Calculated properties

Task: estimate the HSE06 with spin-orbit coupling result for BaMg2Ge2 (I4/mmm).
Answer: SOC-included electronic gap at the HSE06 level 0.00 eV and E_inv (HSE06, negative for inverted bands) 0.13 eV

Task: estimate the HSE06 with spin-orbit coupling result for LaSbTe (No. 129).
Answer: SOC-included electronic gap at the HSE06 level 0.00 eV and HSE06 topological band gap 0.00 eV